crystal  symmetry  system  experiment  theory  remark  result
Zr3Nb2Ge3 (zirconium niobium germanide)  P63/mcm  neutral Zr on the Nb site, 32-site supercell  -  r2SCAN+D3(BJ)  -  density of states within about 0.4 eV of the Fermi energy 0.534 states/eV per atom
Mg8Bi intermetallic  I4/mmm  (100) face, 19.4 Å slab  -  MS-PBEl  -  work function 3.38 eV
Y2ScAs2  P4/mbm  neutral Sc vacancy, 30-atom cell, from the pure elements  -  HSE  doubtful: it includes the strain energy of another functional's geometry  E_f 1.76 eV
Pd4P (palladium phosphide)  I41/a  -  Pd4P (amorphous): bulk modulus 160 GPa  MACE-MPA-0 (machine-learned potential)  -  compression modulus 144 GPa
Y4IrTe3 (yttrium iridium telluride)  Cmmm  Lu-on-Y substitution (next to 2 Ir and 4 Te), 1 out of 16  -  GGA-PBEsol  -  energy of substitution 0.28 eV
MnFe4Co intermetallic  P3m1  -  -  SevenNet-0 (machine-learned potential)  -  G_VRH 52.39 GPa; VRH Young's modulus 142.4 GPa; elastic tensor component C11 239.7 GPa; elastic tensor component C12 145.1 GPa; elastic tensor component C13 87.94 GPa; elastic tensor component C33 408.5 GPa
MgCu5  R32  (10-10) surface, 3.9 Å film  -  r²SCAN  -  mean nearest-neighbor separation 2.448 Å; distance between the top and bottom atomic planes of the slab 3.185 Å; separation of the closest pair of atoms 2.355 Å
SrAu2In intermetallic  P63/mmc  (10-10) face, 12.4 Å slab  -  GGA-PBEsol  -  density of states within about 0.2 eV of the Fermi energy 0.518 states/eV per atom